Calculated properties

rev-vdW-DF2//r²SCAN+rVV10 gives the reaction O-H* + Mn(EtCp)2 → O-Mn(EtCp)* + EtCpH (Mn(EtCp)2 = bis(ethylcyclopentadienyl)manganese) on methyl-terminated amorphous SiO2 with residual OH (2.8 Si-CH3 and 1.4 OH per nm²), a model of SiOCH (1.45 nm² of surface per supercell) (remark: not checked against measurements; one patch of a glass that a learned potential made; the gas's spin state is unsure; the slab may have a lower form) a reaction energy (from the separated reactants to the adsorbed products) of -1.23 eV, a reaction energy (from the separated reactants to the separated products) of -0.45 eV and a reaction energy (from the separated reactants to the separated products, with the surface annealed) of -0.59 eV. HSE06-D3(BJ)//r²SCAN+rVV10 gives the reaction Si-H* + RuCp2 → Si-Ru(C5H5)* + CpH (RuCp2 = bis(cyclopentadienyl)ruthenium) on Si(110) surface with each topmost Si atom capped by one hydrogen atom (1.25 nm² of surface per supercell) (remark: not checked against measurements; other bonds change too) a reaction energy (from the separated reactants to the separated products) of 1.04 eV. optB88-vdW//r²SCAN+rVV10 predicts that the reaction Hf(NMe2)4 → C8H23HfN4* + H* (by C-H scission; Hf(NMe2)4 = tetrakis(dimethylamido)hafnium) at a full inhibitor layer of pentanenitrile (bound by BuCN → C5H8N* + ½ H2; 2.7 per nm²) on clean W(110) surface (1.48 nm² of surface per supercell) (remark: not checked against measurements; a product has no bond to the surface, and might desorb) has a reaction energy (from the separated reactants to the adsorbed products) of -0.14 eV. rev-vdW-DF2//r²SCAN+rVV10 gives the reaction Ru(PhEt)(Et-chd) → Ru(PhEt)* + Et-chd* (Ru(PhEt)(Et-chd) = (1-ethyl-1,4-cyclohexadiene)(ethylbenzene)ruthenium) on clean Cu(111) surface (1.48 nm² of surface per supercell) (remark: not checked against measurements) a reaction energy (from the separated reactants to the adsorbed products) of -1.41 eV.